First-principles data

cubic TiFeCo₄ [F-43m] by r²SCAN (remark: metallic, and in good metals electrons carry most of the heat) → bulk over shear modulus 2.28, longitudinal sound speed 6.18 km/s, transverse sound speed 3.25 km/s, mean sound speed 3.63 km/s, Debye temperature 472 K, minimum lattice thermal conductivity 1.3 W/(m K)
tetragonal Pd₂Ag₆Au [P4₂/mnm] by r²SCAN → interband ε2 (3 eV) 7.3, interband ε2 (5 eV) 4.1